Compound	Space group	Case	Functional	Remark	Result	measured
orthorhombic SnSi2HfO8	#47	-	DFT-PBE	-	electron effective mass 0.45 m_e	-
trigonal zirconium ditelluride	#164	neutral interstitial hydrogen atom, under -0.75% of biaxial strain in the (0001) plane, 27-atom cell, Zr-rich	PBE+D3(BJ)	-	formation enthalpy 0.36 eV	-
CoNiSi2	Pmc21	-	DFT (LDA)	doubtful: it includes the strain energy of another functional's geometry	E_f -0.65 eV per atom	-
monoclinic TaFeSe4	#8	2D sheet, 4 layers	PBE+D3(BJ)	doubtful	workfunction 4.71 eV	-
Mg2Pt3O8	R-3m	(0001) surface, 9.7 Å film	DFT-PBE	-	electron affinity χ 5.21 eV	-
trigonal Cr3Ag2Se4S2Te	#143	-	WC	-	magnetic moment 0.16 μB per atom	-
CoNiSi4	P4/mmm	neutral Co vacancy, 24-atom cell, from the pure elements	DFT-PBE	doubtful: it includes the strain energy of another functional's geometry	formation enthalpy 2.72 eV	-
hcp Cu	P63/mmc	(0001) surface, 4.1 Å film	DFT-r2SCAN	doubtful	workfunction 4.87 eV	Cu (Fm-3m): work function = 4.7 eV (approximate value, photoelectric)
InSn	C2/m	(010) surface, 5.1 Å film	DFT-PBEsol	-	surface formation energy 0.48 J/m²	-
rhombohedral CGe2Si5	#160	arsenic incorporated on the germanium sublattice (site 2 of 2), 1 in 8	WC	-	density of states within about 0.4 eV of the Fermi energy 0.118 states/eV per atom	-
hexagonal MoTiN2	#187	-	DFT-r2SCAN	-	density of states within about 0.4 eV of the Fermi energy 0.291 states/eV per atom	-
tetragonal rhodium dioxide	#136	(001)-oriented surface, 7.8 Å film	DFT-PBEsol	-	workfunction 5.52 eV	-
orthorhombic Zn5Mg3O8	#38	neutral magnesium vacancy (site 2 of 2), 32-atom cell, from the pure elements	DFT-PBE	doubtful: it includes the strain energy of another functional's geometry	formation enthalpy 8.20 eV	-
rhombohedral Al2Ga2As3Sb	#160	(11-20)-oriented surface, 4.2 Å film	DFT-PBE	-	electron affinity χ 3.67 eV	-
Zr2VN3	P-3m1	Ti substituting for Zr (site 1 of 2), 25% Ti	DFT-r2SCAN	-	density of states within about 0.4 eV of the Fermi energy 0.523 states/eV per atom; spin polarization near the Fermi level 37.21 %; total spin moment m_s of the cell 2.848 μ_B; largest atomic spin magnetic moment 1.493 μ_B	-
tetragonal CdTeMoO6	#113	2D sheet, 1 layer	WC	-	E_vac − E_VBM 7.95 eV	-